Computed values

Q: What does r2SCAN+rVV10 give for hydroxylated wurtzite ZnO(0001) with 5.6 nm⁻² bridging OH, dosed to an adsorbed HF coverage of 5.5 nm⁻² (lateral cell area of 1.08 nm²) (remark: a rebuilt layer, which a real surface needn't reach; from a provisional projection; the polar slab has an unscreened field)?
A: The back-bond strength as mean ICOHP before modification, O–Zn bonds that stay intact at surface O bonding to 1 added H is -1.35 eV and the mean ICOHP per intact O–Zn back bond in the modified surface, surface O carrying 1 added H is -1.89 eV.